free-standing (011) slab of polar orthorhombic (Pca21) ZrO₂ with 8 cation layers, polar axis c, with 3 HCl taken up on each face per 38 Å² cell
functional: r2SCAN on r2SCAN+rVV10 geometries
remark: not checked against measurements; it may have no barrier to the lower form; sensitive to the arrangement of H; only metastable
vacuum level (VL) offset of the +P face with respect to the −P face: -0.36 eV